DFT results

Crystal  Space group  Case  Functional  Result
CrCdSi4O10  P4/ncc, #130  -  PBEsol  compression modulus 116 GPa
Ca4Co3Ir3Pb2  R-3m  +1% biaxial strain in the (0001) plane  vdW-DF  DOS near E_F (about ±0.4 eV) 1.005 states/eV per atom; degree of spin polarisation around E_F -37.90 %; largest atomic spin magnetic moment 1.373 μB